crystal  space group  method  longitudinal sound velocity [km/s]  transverse sound velocity vt [km/s]  Debye temperature θD [K]  experiment
LiF  Fm-3m  GGA-PBE  7.09  4.25  681  longitudinal speed of sound = 7.149 km/s (NaCl structure, polycrystal, derived from elastic constants and density, VRH average), transverse speed of sound = 4.29 km/s (298 K), Debye temperature = 735 K (cubic)